GGA-PBEsol predicts that Mg2RuIn (P63/mmc) has a formation enthalpy of -0.03 eV/atom.

GGA-PBEsol gives the sodium lithium manganese iodide NaLiMnI4 (I-4, no. 82) a formation enthalpy of -0.99 eV/atom.

SevenNet-0 (machine-learned potential) gives the cobalt nickel indium antimonide CoNiInSb (Pmma, no. 51) a formation enthalpy of -0.08 eV/atom.

r²SCAN predicts that ordered KHfBr0.5Cl2.5 (Amm2, no. 38) has a formation enthalpy of -1.70 eV/atom.

r²SCAN predicts that the Sr-Pd-Ga compound SrPdGa2 (R-3m, no. 166) (remark: doubtful: it includes the strain energy of another functional's geometry) has a formation enthalpy of -0.62 eV/atom.

vdW-DF3-opt2 predicts that the Sc-Ru-Al compound Sc2Ru3Al (Cmmm, no. 65) has a formation enthalpy of -0.57 eV/atom.

r²SCAN+SOC gives the Sr-Pd compound Sr2Pd (Pnma, no. 62) (remark: doubtful: it includes the strain energy of another functional's geometry) a formation enthalpy of -0.41 eV/atom.

optPBE-vdW predicts that the Y-Au compound YAu5 (F-43m, no. 216) (remark: doubtful: it includes the strain energy of another functional's geometry) has a formation enthalpy of -0.45 eV/atom.